Simulation summary

| Compound | Symmetry | observed | Method | Result |
|---|---|---|---|---|
| shannonite (dilead oxide carbonate) | - | - | r²SCAN | hydrostatic pressure coefficient of the energy gap -21.9 meV/GPa; theoretical dE_g/d ln V 0.36 eV; theoretical dE_g^dir/d ln V 0.10 eV; bulk modulus of elasticity 16.5 GPa |
| CsAsF6 (caesium hexafluoroarsenate) | #148 | - | r²SCAN | hydrostatic pressure coefficient of the energy gap 63.4 meV/GPa; theoretical dE_g/d ln V -0.95 eV; theoretical dE_g^dir/d ln V -1.80 eV; bulk modulus of elasticity 15.0 GPa |
| SrV2F6 | #162 | - | r²SCAN+U | hydrostatic pressure coefficient of the energy gap 25.6 meV/GPa; theoretical dE_g/d ln V -1.82 eV; theoretical dE_g^dir/d ln V -1.90 eV; normalized volume derivative of the magnetic moment, (V/M)(dM/dV) 0.08; bulk modulus of elasticity 71.2 GPa |
| clinopyroxene zinc metasilicate | - | bulk modulus 75 GPa (clinopyroxene HT-C2/c) | r²SCAN | hydrostatic pressure coefficient of the energy gap 28.8 meV/GPa; theoretical dE_g/d ln V -1.95 eV; bulk modulus of elasticity 67.8 GPa |